Computed values

Within DFT-PBE, the N_i^× defect in rhombohedral YSc3AlN5 (R3m) (30-atom host supercell) is found to have a largest shift of a host atom of 0.368 Å.
Within DFT-r2SCAN, a neutral I interstitial in La2Al2I (P63/mmc) (40-atom cell) is found to have a largest shift of a host atom of 2.458 Å.
A neutral H interstitial in GaAlAs2 (Cm) (32-atom cell) was studied in DFT-r2SCAN, where its largest shift of a host atom equals 0.385 Å.
The H_i^× defect in monoclinic Ca3ZnCu2O6 (P2/m) (24-atom host supercell) was studied in DFT-PBE, where its largest shift of a host atom equals 0.847 Å.
A neutral Sr interstitial in BaSrNb2O6 (P4/mmm) (30-atom cell) was studied in DFT-PBE, where its largest shift of a host atom equals 0.691 Å.
Within DFT (LDA), the Li_i^× defect in trigonal In4GaAlN6 (P3m1) (36-atom host supercell) is found to have a largest shift of a host atom of 0.141 Å.
The V_O^× defect (site 5 of 6) in orthorhombic ordered Hf0.25Zr0.75O2 (Pmm2) (24-atom host supercell) was studied in DFT-PBE, where its largest shift of a host atom equals 0.097 Å.
Within DFT-PBEsol, the Se_i^× defect in monoclinic CuCrHfSe4 (P2/m) (28-atom host supercell) is found to have a largest shift of a host atom of 0.233 Å.
Within DFT-PBEsol, a neutral Ga interstitial in GaAlP2 (P3m1) (36-atom cell) is found to have a largest shift of a host atom of 0.126 Å.
Within DFT-PBE, the P_Al^× defect (next to 1 N) in trigonal GaAl3N3P (P3m1) (32-atom host supercell) (remark: doubtful: a reported test of magnetic order or of stability may not show what is said of it) is found to have a largest shift of a host atom of 0.796 Å.
Within DFT-PBE, a neutral O interstitial in ScGaN2 (R-3m) (28-atom cell) is found to have a largest shift of a host atom of 0.572 Å.
Within DFT-PBE, the O_i^× defect in cubic NaAg2 (Fd-3m) (24-atom host supercell) is found to have a largest shift of a host atom of 0.207 Å.
The O_i^× defect in tetragonal Th2SiGeO8 (I-4m2) (48-atom host supercell) was studied in DFT-r2SCAN, where its largest shift of a host atom equals 0.971 Å.
A neutral Al interstitial in InAl5Sb6 (C222) (24-atom cell) was studied in DFT-PBEsol, where its largest shift of a host atom equals 2.635 Å.
Within DFT-PBEsol, the O_i^× defect in orthorhombic Co3NiSi8 (Cmmm) (24-atom host supercell) is found to have a largest shift of a host atom of 0.421 Å.
The Li_i^× defect in tetragonal Ba2SrTi3O9 (P4mm) (30-atom host supercell) was studied in DFT (LDA), where its largest shift of a host atom equals 0.332 Å.
Within DFT-PBE, a neutral N interstitial in FeSi2 (P4/mmm) (24-atom cell) is found to have a largest shift of a host atom of 0.307 Å.
The Cd_i^× defect in rock-salt CdS (32-atom host supercell) was studied in DFT-r2SCAN, where its largest shift of a host atom equals 0.479 Å.
Within PBE+D3(BJ), the F_i^× defect in orthorhombic LiBiO2 (Pmm2) ((100) biaxial strain ε = +4.5% (indexed on the ordered crystal's axes), 32 atoms per cell) is found to have a largest shift of a host atom of 1.977 Å.
The Li_i^× defect in rhombohedral CaSnO3 (R-3) (30-atom host supercell) was studied in DFT-PBEsol, where its largest shift of a host atom equals 0.167 Å.
The Li_i^× defect in monoclinic BiSb3SeTe5 (Cm) (30-atom host supercell) was studied in PBE+D3(BJ), where its largest shift of a host atom equals 0.169 Å.
The Y_i^× defect in tetragonal Y2BiO2 (I4/mmm) (25-atom host supercell) was studied in DFT-r2SCAN, where its largest shift of a host atom equals 0.686 Å.
The N_i^× defect in trigonal In6GaAlN8 (P3m1) (32-atom host supercell) was studied in DFT (LDA), where its largest shift of a host atom equals 0.953 Å.
Within DFT-PBE, the Li_i^× defect in calcite-type GaBO3 (40-atom host supercell) is found to have a largest shift of a host atom of 0.384 Å.